DFT results

compound; symmetry; theory; remark; calculated band gap [eV]
orthorhombic Na2 O5 Si2; Cmme; hybrid DFT (HSE06); -; 5.9
monoclinic Cl1 Ho1 Mo1 O4; C2/m; GW (G0W0 from r2SCAN); 4f levels left out; 5.4
Sr4Bi6O19; I23; hybrid DFT (HSE06); -; 1.5
orthorhombic Al1 Cs1 Te4 Zn2; Ima2; HSE06+D3; -; 2.9